Formula  System  Method  Remark  Result
pristine (001) facet of m-HfO2  surface Hf atom (bonded to 6 O, and to Cl of the adsorbate; 1.1 Å below the adsorbate-free surface's top heavy atom) beside reacted SiMe3Cl (split into C3H9Si (on O) and Cl (on Hf)), coverage 0.95 × 10¹⁴ cm⁻²  HSE06 ΔSCF on r2SCAN+rVV10 geometries  its lab check passed, but had no case like this; the surface is metastable, as it has a lower form; other products may be lower; less sure for a transition metal in a compound  Hf 4f7/2 binding energy shift relative to the substrate peak -0.12 eV
OH-terminated α-cristobalite SiO2(101) bearing 4.9 single Si–OH groups per square nanometer  Hf atom (in C8H21HfN2O2; bonded to O and 2 N, and to 2 O of the surface) of the adsorbed product of the step O-Hf(NEtMe)3* + glycol → O-Hf(NEtMe)2(OCH2CH2OH)* + HNEtMe (earlier: Hf(NEtMe)4 binds at O-H and loses NEtMe as HNEtMe), coverage 0.61 × 10¹⁴ cm⁻²  PBEsol ΔSCF on r2SCAN+rVV10 geometries  not checked against measurements; the product may have lower forms; less sure for a transition metal in a compound  shift in Hf 4f7/2 binding energy from that of Hf with 4 N nearest neighbours in Hf(NEtMe)4 vapour 1.20 eV